Computed values

[r2SCAN+rVV10] amorphous Si3N4 with 4.3 NH2 and 4.3 NH per nm², Cl atom (bonded to Cl, and to N of the surface) of intact adsorbed Cl2, coverage 0.86 per nm² (remark: one small patch, and a learned potential made the glass; the surface is metastable, as it has a lower form): bond distance R(Cl–Cl) = 2.27 Å, d(Cl–N_surf) = 2.10 Å, height z (z = 0 at the top heavy atom of the adsorbate-free surface) = -0.1 Å
[PBEsol ΔSCF on r2SCAN+rVV10 geometries] bare W(110), surface W atom (bonded to 10 W, and to S of the adsorbate; level with the adsorbate-free surface's top heavy atom) beside reacted MeSO3H (split into CH3O2S (on W) and OH (on W)), coverage 0.88 per nm² (remark: its lab check passed, but had no case like this; other products may be lower): W 4f7/2 BE (vs. EF, one-point calibration to experiment) = 30.95 eV, W 4f7/2 core-level shift with respect to the substrate line = -0.44 eV
[PBEsol with spin-orbit coupling] 1L-GeS in the SnS-type phase, +4% in-plane biaxial strain, relaxed starting from a polar phase (remark: not checked against measurements): theoretical band gap = 1.65 eV
[DFT (r2SCAN)] B3 aluminum phosphide, beryllium substituting for aluminum (BeAl): minimum Be–P interatomic distance in charge state -1 = 2.24 Å, displacement of Be from the lattice site in charge state -1 = 0.02 Å
[ωB97M-V//ωB97X-D3(BJ)] the gas-phase dissociative electron attachment e⁻ + Mo(EtCp)(CO)2 → Mo(CO)2⁻ + EtCp (remark: not checked against measurements): thermodynamic energy threshold E_thr at 0 K = 3.40 eV
[LC-ωPBE-D3(BJ)/SMD//B3LYP-D4] Si(NH2)2F-NHSiH3 + H3PO4 reaction in water (Si–N bond breaking, silicon nitride cluster model), associative attack at 1 molar etchant, with 2 more water molecules included explicitly (remark: this method missed its lab check): ΔG(separated reactants → reactant complex) at 25 °C = -1.3 kJ/mol, Gibbs free energy change at 25 °C from the separated reactants to transition state 1 (Si-O bond-forming step) = 2.5 kJ/mol, relative free energy ΔG of the adduct IM1 at 25 °C (separated reactants taken as zero) = -46.3 kJ/mol, G(TS2, 2 H transfers) − G(separated reactants) at 25 °C = -38.3 kJ/mol, ΔG of the second intermediate vs. separated reactants (adduct, 25 °C) = -68.7 kJ/mol, ΔG‡ for Si-O bond formation via TS3 measured from the separated reactants at 25 °C = -48.7 kJ/mol
[HSE06 on r2SCAN geometries] non-crystalline In-Zn oxide of metal composition In:Zn = 1:3, H that isn't a hydroxyl's at interstitial H (charge 0; with a neutral H atom or a hole on O) (remark: a learned potential made the glass; such forms are almost never the stable ones; some sites aren't minima in HSE06; most sites ionize in HSE06): mean value of the isotropic ¹H hyperfine parameter over 11 sites = 857 MHz, ¹H hyperfine Fermi contact term (minimum over 11 sites) = 427 MHz, ¹H isotropic hyperfine parameter (upper end of the range over 11 sites) = 1116 MHz, ¹H isotropic HFCC std. dev. (1σ, 11 sites) = 170 MHz
[rev-vdW-DF2] CF2/Pd(111), clean surface, adsorbed without dissociation, 0.95/nm²: shortest bond from adsorbate C to surface Pd = 2.02 Å
[r2SCAN on PBEsol geometries] amorphous-phase W36Si54N10, generated by melt quenching (remark: a learned potential made the glass): DOS at EF = 0.35 states/(eV atom)
[r2SCAN+rVV10] amorphous InGaZnO4 with 6.9 OH/nm², reaction O-H* + O-Zr(NMe2)3* → (O)2Zr(NMe2)2* + HNMe2 (later ligand exchange; following O-H* + Zr(NMe2)4 → O-Zr(NMe2)3* + HNMe2; the grafted Zr is bonded to one O and one OH of the surface), 1.16 nm² surface cell (remark: this method missed its lab check on barriers; a lower path may exist; may be largely strain; one patch of a glass that a learned potential made; the saddle may be that of another motion): Ea from an intermediate = 0.03 eV
[scalar-relativistic Hartree-Fock] pair of neutral Cs and Hf atoms in vacuum, most stable electronic state found, E = 0 for the dissociated atoms (remark: not checked against measurements; lacks spin-orbit coupling, which matters here): pair potential V(r) at r = 1.2 Å = 146.8 eV, pair potential V(r) at r = 1.3 Å = 101.4 eV, pair potential V(r) at r = 1.4 Å = 70.74 eV, pair potential V(r) at r = 1.5 Å = 50.10 eV, pair potential V(r) at r = 1.6 Å = 35.88 eV, pair potential V(r) at r = 1.8 Å = 18.71 eV
[r2SCAN with HSE06 band edges] monoclinic hafnium oxide (P21/c), interstitial ruthenium (Ru_i), using elemental reference phases for the atomic chemical potentials (remark: a lower state may be missing; not checked against measurements): midgap formation energy = 4.31 eV, thermodynamically stable charge state at EF = E_VBM + Eg/2 = 1 e